Simulation summary

r²SCAN+rVV10 predicts that NiAl (110) bonded to Sr-terminated orthorhombic perovskite-structured SrHfO3 (101) has a spacing of 2.40 Å.
r²SCAN+rVV10 gives Au (001) bonded to ilmenite-structured MgTiO3 (10−14) a spacing of 1.79 Å.
r²SCAN+rVV10 predicts that Co(0001) on LiCl(001) (rock salt structure) has a spacing of 2.71 Å.
r²SCAN+rVV10 predicts that Rh (111) bonded to zircon-structured ZrSiO4 (100) has a spacing of 2.01 Å.
r²SCAN+rVV10 gives Bi (0001) bonded to HfO2 (−111) (baddeleyite type) a spacing of 2.34 Å.
r²SCAN+rVV10 predicts that Ni(111) on GeO2(100) (rutile structure) has a spacing of 1.46 Å.
r²SCAN+rVV10 predicts that Pb (111) bonded to zircon-structured ZrSiO4 (100) has a spacing of 2.48 Å.
r²SCAN+rVV10 gives NiAl (110) bonded to TaN (110) (rock salt type) a spacing of 2.12 Å.
r²SCAN+rVV10 gives Pd(111) on LaAlO3(10−14) (rhombohedral perovskite structure) a spacing of 1.90 Å.
r²SCAN+rVV10 gives Ni (001) bonded to Al2O3 (01−12) (corundum type) a spacing of 1.96 Å.
r²SCAN+rVV10 predicts that Au (111) bonded to ilmenite-structured ZnTiO3 (10−14) has a spacing of 1.92 Å.
r²SCAN+rVV10 predicts that Tl(0001) on AlF3(11−20) (rhombohedral trifluoride structure) has a spacing of 2.85 Å.
r²SCAN+rVV10 gives CuAu (101) bonded to B-type pentoxide-structured Ta2O5 (100) a spacing of 2.11 Å.
r²SCAN+rVV10 predicts that Cr (110) bonded to β-NaFeO2-structured LiGaO2 (100) has a spacing of 1.64 Å.
r²SCAN+rVV10 predicts that Cu (111) bonded to orthorhombic perovskite-structured NaTaO3 (010) has a spacing of 2.12 Å.
r²SCAN+rVV10 gives Tl(0001) on CaF2(110) (fluorite structure) a spacing of 2.95 Å.
r²SCAN+rVV10 predicts that Ag(001) on Al2O3(0001) (corundum structure) has a spacing of 2.20 Å.
r²SCAN+rVV10 predicts that Cr (110) bonded to Sr-terminated orthorhombic perovskite-structured SrHfO3 (101) has a spacing of 2.57 Å.
r²SCAN+rVV10 gives Pt(111) on La2SiO5(100) (X1 oxyorthosilicate structure) a spacing of 2.27 Å.
r²SCAN+rVV10 predicts that Nb (110) bonded to orthorhombic perovskite-structured NaTaO3 (001) has a spacing of 1.30 Å.
r²SCAN+rVV10 predicts that Co(0001) on CaF2(111) (fluorite structure) has a spacing of 2.37 Å.
r²SCAN+rVV10 gives TiN(001) on CaF2(111) (fluorite structure) a spacing of 2.13 Å.
r²SCAN+rVV10 gives Ir(111) on SiO2(0001) (quartz structure) a spacing of 3.31 Å.
r²SCAN+rVV10 gives Cr (110) bonded to rhombohedral perovskite-structured LaAlO3 (10−10) a spacing of 1.34 Å.
r²SCAN+rVV10 gives In (101) bonded to fluorite-structured CeO2 (110) a spacing of 2.50 Å.
r²SCAN+rVV10 gives Rh (111) bonded to TiO2 (001) (anatase type) a spacing of 1.96 Å.
r²SCAN+rVV10 gives Ir (111) bonded to HfO2 (100) (polar orthorhombic hafnia type) a spacing of 1.94 Å.
r²SCAN+rVV10 predicts that Ir (001) bonded to fluorite-structured BaF2 (111) has a spacing of 2.18 Å.
r²SCAN+rVV10 gives Rh (111) bonded to SiO2 (101) (α-cristobalite type) a spacing of 2.26 Å.
r²SCAN+rVV10 gives Cr(110) on CaTiO3(100) (orthorhombic perovskite structure) a spacing of 1.48 Å.
r²SCAN+rVV10 predicts that Nb(110) on ZrO2-ended BaZrO3(001) (cubic perovskite structure) has a spacing of 2.15 Å.
r²SCAN+rVV10 predicts that Pd (001) bonded to zircon-structured ZrSiO4 (101) has a spacing of 2.09 Å.